Calculated properties

Crystal  System  Theory  Remark  Result
uncovered (111) face of aluminum  band of the antisymmetric Ru-C stretch of CH bonded to two C and Ru (mixed with the skeletal bend at CH bonded to two C and Ru; 2 modes per cell) at the reacting site after the step RuCp2 → Ru(C5H5)* + C5H5*, 1.1 nm² cell  DFT-PBEsol  such values missed their lab check in r2SCAN+rVV10; the product may have lower forms  intensity-weighted mean harmonic frequency 344 cm-1
amorphous In-Ga-Zn oxide (In:Ga:Zn = 2:3:1)  O atom (of a hydroxyl; neighbours Zn at 2.02 Å (which has 4 O), In at 2.19 Å (6 O), In at 2.25 Å (6 O); H at 1.017 Å; 1.02 Å from the defect) at interstitial H (charge +1; as a hydroxyl; nearest metals Ga at 2.5 Å, In at 2.6 Å, Zn at 2.7 Å, In at 2.8 Å and Ga at 2.8 Å), 1 eV broadening, energy scale calibrated to ZnO's measured peak  LAK with a full core hole on r2SCAN geometries  not checked against measurements; a learned potential made the glass  peak absorption cross section at the oxygen K edge (1st peak out of 2) 0.94 Mb; maximum cross-section σ_max of O K-edge absorption peak 2 of 2 1.25 Mb
surface dissociation step CH3CH* + * → CH2CH* + H* on Al/Ru-terminated RuAl(110)  -  optB88-vdW//rev-vdW-DF2  the same calculation in rev-vdW-DF2 missed its lab check  transition-state energy relative to the adsorbed reactant 0.16 eV
gas-phase dissociative ionization e⁻ + Mo(NtBu)F → MoF⁺ + NtBu + 2 e⁻  -  CCSD(T)//ωB97X-D3(BJ)  not checked against measurements; a large triples correction  Eth (thermochemical, 0 K) 13.16 eV